We ran r2SCAN meta-GGA on MnAuZn4 (space group P6/mmm) and found that its reflectance (λ = 450 nm) is 64 %, its reflectance (λ = 550 nm) is 64 %, its reflectance (λ = 633 nm) is 59 % and its reflectance (λ = 650 nm) is 59 %.